Calculated properties

Q: What does DFT-r2SCAN give for an O atom (bonded to 2 Ga and 1 Zn; 3.00 Å from the defect) at interstitial H (charge -1; as H on metal; nearest metals In at 1.8 Å, Zn at 2.2 Å, Zn at 2.9 Å, Zn at 2.9 Å and Ga at 3.1 Å) in a-InGaZnO (In:Ga:Zn = 1:3:2) (remark: not checked against measurements; a learned potential made the glass; usually not the lowest form at this charge; includes a lasting rearrangement of the glass; without the cell's charged background, about 0.2 eV higher per unit of positive charge; with the core hole its sign may differ)?
A: The initial-state ΔBE(O 1s) vs. the O mean in the defect-free film is 0.49 eV and the initial-state O 1s core-level shift (CLS) from the same atom's binding energy in the pristine structure is -0.16 eV.

Task: estimate the rev-vdW-DF2 result for SiH4/TaSi2(10-12) (Si-terminated) (remark: some starts fell apart, so it may be short-lived).
Answer: ΔZPE_ads 0.02 eV, Bader charge on the adsorbate (net) -0.52 e, Δφ on adsorption at 1.53 nm² per adsorbate -0.12 eV and maximum harmonic vibrational wavenumber of the adsorbate 2087 cm^-1

Q: What does HSE06+rVV10 on r2SCAN+rVV10 geometries give for one Ru atom on free-standing monolayer GaS with one S vacancy in the upper face (remark: the same calculation in r2SCAN+rVV10 missed its lab check; the highest hop lies on one face, not in the crossing)?
A: The saddle-point energy for permeation relative to the free atom is -1.34 eV and the saddle-point energy for permeation through the sheet, relative to an adatom on the pristine sheet is -0.06 eV.

Q: What does PBEsol ΔSCF on r2SCAN+rVV10 geometries give for a surface Mo atom (bonded to H and 10 Mo, and to C and Al of the adsorbate; 0.1 Å above the adsorbate-free surface's top heavy atom; one of 3 alike) beside intact adsorbed AlEt3 on clean (110) surface of molybdenum (surface coverage 0.89 nm⁻²) (remark: its lab check passed, but had no case like this; at best metastable, as a reacted form is lower)?
A: The Mo 3d5/2 core-level binding energy (CLBE, Fermi-level reference, aligned to one measured peak) is 227.78 eV and the Mo 3d5/2 BE shift from the substrate signal is -0.12 eV.

Task: estimate the r2SCAN with HSE06 band edges result for F on O's site in rutile SnO2 [P42/mnm] (remark: a further charge may be stable; this method missed its lab check).
Answer: highest stable defect charge state 1 e and minimum stable charge q_min 0.00 e

Task: estimate the HSE06-D3//r2SCAN+rVV10 result for SF6 on Si(110) whose top Si atoms each carry one H (intact molecule, surface coverage 0.80 nm^-2) (remark: not checked against measurements).
Answer: adsorption energy E_ads (negative = exothermic) -0.18 eV

Task: estimate the binary-encounter-Bethe (BEB) theory on Hartree-Fock orbitals with an ωB97M-V threshold result for gaseous GeF4(OH2) (name: aquatetrafluorogermanium) (remark: not checked against measurements).
Answer: peak electron-impact total ionization cross section (TICS) 8.08 Å² and electron impact energy at maximum σ_ion 116 eV

Q: What does HSE06 on r2SCAN geometries give for an O vacancy (charge +1; the missing O was bonded to 1 In and 3 Zn; nearest metals In at 2.2 Å, Zn at 2.4 Å, Zn at 2.5 Å, Zn at 2.6 Å and Zn at 3.3 Å) in amorphous In-Zn oxide (In:Zn = 1:2) (remark: not checked against measurements; a learned potential made the glass; the structure isn't a minimum in HSE06; it may ionize in a larger cell; this form is never the stable one in HSE06)?
A: The rms width of the whole ESR spectrum from In, Ga and H hyperfine coupling is 406.4 mT, the overall ESR hyperfine broadening from In, Ga and H nuclei (standard deviation σ, single dominant nucleus excluded) is 4.6 mT and the fractional spin participation ratio in a supercell of approximately 160 atoms is 0.032.

Task: estimate the optB86b-vdW on r2SCAN geometries result for Li diffusing interstitially in tetragonal tungsten disilicide [I4/mmm] (remark: not checked against measurements).
Answer: barrier to migration parallel to the (001) plane 2.16 eV and upper bound on the migration barrier for three-dimensional diffusion 3.02 eV

Q: What does r2SCAN + harmonic transition-state theory give for an Si2N• center near the Si3N4/Si(001) interface (1.6 Å into the amorphous Si3N4 from interface 2, total charge 0, reaction: N-H → bare N + H in a nearby bond) (remark: one path at one site in one model; only H's modes are counted, with one too many at the saddle; no tunnelling; not checked against measurements)?
A: The factor by which the forward reaction is faster with hydrogen than with deuterium at 125 °C is 3.7, the factor by which the forward reaction is faster with hydrogen than with deuterium at 400 °C is 1.9, the factor by which the reverse reaction is faster with hydrogen than with deuterium at 125 °C is 1.7 and the factor by which the reverse reaction is faster with hydrogen than with deuterium at 400 °C is 1.3.

Q: What does HSE06 on r2SCAN geometries give for an O atom (bonded to 3 Ga at 1.87 to 1.90 Å) in non-crystalline Ga2O3 (melt-quench model no. 2, without defects) (remark: such values missed their lab check; a learned potential made the glass)?
A: The ¹⁷O quadrupole coupling constant (C_Q) is 5.83 MHz.

Q: What does RPBE//rev-vdW-DF2 give for MoCl4 adsorbate on the silicon-terminated (112) face of tetragonal-phase MoSi2 (remark: the same calculation in rev-vdW-DF2 missed its lab check on binding energies)?
A: The harmonic-oscillator adsorption free energy at 10 Pa, 200 °C is 0.24 eV, the harmonic-oscillator adsorption free energy at 10 Pa, 300 °C is 0.51 eV and the harmonic-oscillator adsorption free energy at 10 Pa, 400 °C is 0.79 eV.